Computed values

We ran MACE-MPA-0 (machine-learned potential) on tetragonal AgCrHf (P4/nmm, no. 129) (on the lattice of HfNbAg) and found that its lowest optical phonon frequency at Γ (imaginary shown as negative) is 22.20 1/cm.
When LaAg2GeSi (I4mm) is calculated with HISS, the lowest optical phonon frequency at Γ (imaginary shown as negative) is 91.23 1/cm.
We ran GAM on rhombohedral Al2In3P2Sb3 (R3m, no. 160) (+3% biaxial strain in the (0001) plane) and found that its lowest optical phonon frequency at Γ (imaginary shown as negative) is 32.07 1/cm.
We ran DFT (PBEsol) on wurtzite magnesium telluride (at 4 GPa) and found that its lowest optical phonon frequency at Γ (imaginary shown as negative) is 23.66 1/cm, its average lattice thermal conductivity at 300 K is 1.962 W/(m K), its phonon thermal conductivity κ_ph in the plane normal to c at 300 K is 1.805 W/(m K), its lattice thermal conductivity parallel to c (300 K) is 2.277 W/(m K) and its direction-averaged lattice contribution to the thermal conductivity at 300 K with every element isotopically pure is 1.986 W/(m K).
We ran rVV10 on triclinic H3F2 (P1, no. 1) (at 3 GPa) and found that its lowest optical phonon frequency at Γ (imaginary shown as negative) is 45.90 1/cm.
Experiment gives unstrained BaF2 (Fm-3m) a thermal conductivity of 11.7 W/(m K). Experiment gives unstrained BaF2 (cubic, Fm-3m) a thermal conductivity of 11.7 W/(m K) (286 K). We ran DFT (PBEsol) on fluorite-type barium fluoride (-3% biaxial strain in the (001) plane) and found that its lowest optical phonon frequency at Γ (imaginary shown as negative) is 195.4 1/cm, its average lattice thermal conductivity at 300 K is 9.750 W/(m K), its phonon thermal conductivity κ_ph in the plane normal to c at 300 K is 9.503 W/(m K), its lattice thermal conductivity parallel to c (300 K) is 10.24 W/(m K) and its direction-averaged lattice contribution to the thermal conductivity at 300 K with every element isotopically pure is 9.783 W/(m K).
When Mg2NiN2 (C2/m) (-1.5% biaxial strain in the (001) plane) is calculated with DFT (r2SCAN), the lowest optical phonon frequency at Γ (imaginary shown as negative) is 144.5 1/cm.
We ran DFT (PBEsol) on tetragonal Ag4NaBr5 (I4/mmm, no. 139) (-1.6% biaxial strain in the (001) plane) and found that its lowest optical phonon frequency at Γ (imaginary shown as negative) is 19.36 1/cm.
When monoclinic Al2Ga4N4SbP (Cm, no. 8) is calculated with DFT (PBEsol), the lowest optical phonon frequency at Γ (imaginary shown as negative) is 87.31 1/cm.
We ran BEEF-vdW on tetragonal HgMgGe2As4 (I-4, no. 82) and found that its lowest optical phonon frequency at Γ (imaginary shown as negative) is 35.89 1/cm.
When rhombohedral Hg2SeTe (R3m, no. 160) (+4.5% biaxial strain in the (11-20) plane, other dimensions held) is calculated with Stillinger-Weber (force field), the lowest optical phonon frequency at Γ (imaginary shown as negative) is 27.89 1/cm.
We ran DFT (PBEsol) on tetragonal ZnCdTl2F6 (P4/mmm, no. 123) (at 6 GPa) and found that its lowest optical phonon frequency at Γ (imaginary shown as negative) is -57.63 1/cm, its ⟨ε_∞⟩ is 3.515, its n_avg (long-wavelength limit, mean over directions) is 1.875 and its birefringence (n_e − n_o) is 0.004.
We ran DFT (PBEsol) on triclinic CdLi2GeSe2S2 (P1, no. 1) and found that its lowest optical phonon frequency at Γ (imaginary shown as negative) is 60.83 1/cm, its ⟨ε_∞⟩ is 5.586 and its n_avg (long-wavelength limit, mean over directions) is 2.364.
We ran PET-OMAD-S (machine-learned potential) on Ti3VC2Sb2 (P3m1) and found that its lowest optical phonon frequency at Γ (imaginary shown as negative) is 83.78 1/cm.
When cubic ZnCaRb2F6 (Fm-3m, no. 225) is calculated with DFT (PBEsol), the lowest optical phonon frequency at Γ (imaginary shown as negative) is 54.25 1/cm, the ⟨ε_∞⟩ is 2.330, the average lattice thermal conductivity at 300 K is 1.646 W/(m K), the direction-averaged lattice contribution to the thermal conductivity at 300 K with every element isotopically pure is 1.650 W/(m K), the n_avg (long-wavelength limit, mean over directions) is 1.526 and the birefringence (n_e − n_o) is 0.000.
When tetragonal SnPd2Au2Sb (I4mm, no. 107) is calculated with DFT (PBEsol), the lowest optical phonon frequency at Γ (imaginary shown as negative) is 53.31 1/cm.
When rhombohedral cadmium hafnate (CdHfO3) (R-3, no. 148) (on the lattice of CaHfO3) is calculated with DFT (r2SCAN), the lowest optical phonon frequency at Γ (imaginary shown as negative) is 99.02 1/cm, the ⟨ε_∞⟩ is 4.298, the n_avg (long-wavelength limit, mean over directions) is 2.073 and the birefringence (n_e − n_o) is -0.067.
When SiCl3 (R-3) is calculated with PET-OMAD-S+D3(BJ) (machine-learned potential), the lowest optical phonon frequency at Γ (imaginary shown as negative) is 33.20 1/cm.
We ran DFT (r2SCAN) on hexagonal Cd2SSe (P63mc, no. 186) and found that its lowest optical phonon frequency at Γ (imaginary shown as negative) is 28.28 1/cm, its average lattice thermal conductivity at 300 K is 7.530 W/(m K), its phonon thermal conductivity κ_ph in the plane normal to c at 300 K is 7.718 W/(m K), its lattice thermal conductivity parallel to c (300 K) is 7.153 W/(m K) and its direction-averaged lattice contribution to the thermal conductivity at 300 K with every element isotopically pure is 7.745 W/(m K).
We ran PET-OMat-S (machine-learned potential) on tetragonal Ta2HfO4 (I41/amd, no. 141) (remark: doubtful: this method may have relaxed the cell to another structure than the given one) and found that its lowest optical phonon frequency at Γ (imaginary shown as negative) is -234.6 1/cm.
When monoclinic magnesium metagermanate (MgGeO3) (P21/m, no. 11) (+2.4% biaxial strain in the (001) plane) is calculated with r2SCAN+D3(BJ), the lowest optical phonon frequency at Γ (imaginary shown as negative) is 88.61 1/cm.
We ran HISS+SOC on cubic barium yttrium oxide (BaY2O4) (Fd-3m, no. 227) and found that its lowest optical phonon frequency at Γ (imaginary shown as negative) is 114.1 1/cm.
When WCoAl5 (P4/mmm) is calculated with HISS, the lowest optical phonon frequency at Γ (imaginary shown as negative) is 140.4 1/cm.
We ran hybrid DFT (HSE06) on ζ′-SnAu5 (+0.75% uniaxial strain along [0001]) and found that its lowest optical phonon frequency at Γ (imaginary shown as negative) is 36.85 1/cm.
When trigonal TePI (P3m1, no. 156) is calculated with rVV10, the lowest optical phonon frequency at Γ (imaginary shown as negative) is 69.96 1/cm, the average lattice thermal conductivity at 300 K is 2.223 W/(m K), the phonon thermal conductivity κ_ph in the plane normal to c at 300 K is 2.904 W/(m K) and the direction-averaged lattice contribution to the thermal conductivity at 300 K with every element isotopically pure is 2.231 W/(m K).
We ran DFT (r2SCAN) on cubic tin dioxide (Pa-3, no. 205) (+1.5% shear strain between [110] and [001]) and found that its lowest optical phonon frequency at Γ (imaginary shown as negative) is 105.8 1/cm.
We ran hybrid DFT (HSE06) on hexagonal TiBaAs2 (P63/mmc, no. 194) (+3.6% biaxial strain in the (0001) plane, other dimensions held) and found that its lowest optical phonon frequency at Γ (imaginary shown as negative) is 58.94 1/cm.
When CdI2-type nickel dioxide (+1.2% shear strain between [1-100] and [0001]) is calculated with HSE06+D3, the lowest optical phonon frequency at Γ (imaginary shown as negative) is 575.4 1/cm.
We ran hybrid DFT (HSE06) on Pt5Al (P-62m) and found that its lowest optical phonon frequency at Γ (imaginary shown as negative) is 66.74 1/cm.
We ran DFT (r2SCAN) on Mg8Cu2AlZn (P422) and found that its lowest optical phonon frequency at Γ (imaginary shown as negative) is 102.5 1/cm.
When ScSiTe3 (P-31m) is calculated with DFT (LDA), the lowest optical phonon frequency at Γ (imaginary shown as negative) is 58.91 1/cm.
When YbNi2Si2 (I4/mmm) (+1.5% biaxial strain in the (100) plane, other dimensions held) is calculated with DFT (r2SCAN), the lowest optical phonon frequency at Γ (imaginary shown as negative) is 123.0 1/cm.